First-principles data

Ca2AlF7 (space group Pnma) by r²SCAN -> hole mass (along a) 6.4 m_e
NH4NaSO4·2H2O (space group No. 19) by r²SCAN+rVV10 -> hole mass (along a) 22 m_e, hole mass (along b) 24 m_e, hole mass (along c) 37 m_e
Gd2SCl4 (space group No. 15) by r²SCAN -> hole mass (along c) 1.6 m_e, hole mass (along b) 6.0 m_e, hole mass (normal to the bc plane) 11 m_e
barium uranate(IV) (space group No. 74) by r²SCAN+U -> hole mass (along b) 2.9 m_e, hole mass (along c) 11 m_e, hole mass (along a) 12 m_e
C8H9NO2S (space group P-1) by r²SCAN+rVV10 -> hole mass (at 17° from [1−11]) 5.6 m_e, hole mass (at 26° from a) 14 m_e, hole mass (at 7° from [1−1−1]) 40 m_e
ZrHSI (space group No. 160) by r²SCAN+rVV10 -> hole mass (in the ab plane) 1.0 m_e, hole mass (along c) 1.6 m_e
zinc metagermanate (space group No. 15) by r²SCAN -> hole mass (at 3° from the normal to the ab plane) 1.7 m_e, hole mass (along b) 3.0 m_e, hole mass (at 3° from a) 4.4 m_e
CsSrMnCl6 (space group No. 5) by r²SCAN+U+rVV10 -> hole mass (at 20° from [10−1]) 12 m_e, hole mass (along b) 27 m_e
Zn2GeS4 (space group No. 121) by r²SCAN -> hole mass (in the ab plane) 1.2 m_e, hole mass (along c) 1.0 m_e
RbMnAs2O7 (space group P-1) by r²SCAN+U -> hole mass (at 4° from [1−10]) 3.8 m_e, hole mass (at 4° from [110]) 5.2 m_e
FrRb(O2)2 (space group No. 12) by r²SCAN -> hole mass (along a) 2.9 m_e, hole mass (along b) 6.8 m_e, hole mass (normal to the ab plane) 27 m_e
CH6BeCl3P (space group Pc) by r²SCAN+rVV10 -> hole mass (along b) 9.2 m_e
Rb2SiTeSe2 (space group No. 12) by r²SCAN+rVV10 -> hole mass (along b) 0.83 m_e, hole mass (at 12° from c) 1.1 m_e, hole mass (at 12° from the normal to the bc plane) 2.4 m_e
Li2PbRuCl8 (space group P-1) by r²SCAN+rVV10 -> hole mass (along c) 1.5 m_e, hole mass (at 6° from the normal to the ac plane) 40 m_e
Li2TlSbCl6 (space group No. 148) by r²SCAN+rVV10 -> hole mass (in the ab plane) 1.0 m_e, hole mass (along c) 0.62 m_e
AgZn3(CO3)4 (space group No. 5) by r²SCAN -> hole mass (at 12° from [10−1]) 2.6 m_e, hole mass (along b) 3.6 m_e, hole mass (along [101]) 8.8 m_e